DFT results

According to PBEsol, trigonal SrCaLaFe3O9 [#156] has a formation enthalpy of -2.26 eV per atom. According to HSE06, trigonal Ti6Pb2O [#164] (remark: doubtful: it includes the strain energy of another functional's geometry) has a formation enthalpy of -0.72 eV per atom. At the r2SCAN level, monoclinic Na4Cd4P2BiSb [#6] shows a formation enthalpy of -0.36 eV per atom. According to optB86b-vdW, cubic HfPdAgAl [#216] (remark: doubtful: it includes the strain energy of another functional's geometry) has a formation enthalpy of -0.48 eV per atom. At the HSE06 level, V3B4 [Immm] (remark: doubtful: it includes the strain energy of another functional's geometry) shows a formation enthalpy of -0.94 eV per atom. In the lab, it shows a formation enthalpy of -486.6 kJ/mol (298 K). According to PET-MAD-S 1.6 (machine-learned potential), rhombohedral RaPtBr6 [#166] has a formation enthalpy of -1.30 eV per atom. At the SevenNet-0 (machine-learned potential) level, Cd2HfSnO6 [P21/c] shows a formation enthalpy of -2.01 eV per atom. At the r2SCAN level, rhombohedral K2Rb2CdP2 [#160] shows a formation enthalpy of -0.45 eV per atom. At the r2SCAN level, orthorhombic Ga3AlP2Sb2 [#25] shows a formation enthalpy of -0.33 eV per atom. According to r2SCAN, orthorhombic CaCoGa4 [#63] has a formation enthalpy of -0.34 eV per atom. At the HSE06 level, Zr4Zn3Al [P4/mmm] (remark: doubtful: it includes the strain energy of another functional's geometry) shows a formation enthalpy of -0.31 eV per atom. At the MACE-MPA-0 (machine-learned potential) level, tetragonal MnPb2 [#140] (remark: not the ground state) shows a formation enthalpy of 0.21 eV per atom. According to HSE06, cubic NbRuNiAl [#216] (remark: doubtful: it includes the strain energy of another functional's geometry) has a formation enthalpy of -0.53 eV per atom. According to SevenNet-0 (machine-learned potential), monoclinic BaLa2SnO6 [#14] has a formation enthalpy of -2.77 eV per atom. According to GAM, Ba5Ga [P4/mmm] (remark: doubtful: it includes the strain energy of another functional's geometry) has a formation enthalpy of -0.02 eV per atom. At the LAK level, tetragonal Pd2OCl2 [#141] (remark: doubtful: it includes the strain energy of another functional's geometry) shows a formation enthalpy of -0.79 eV per atom.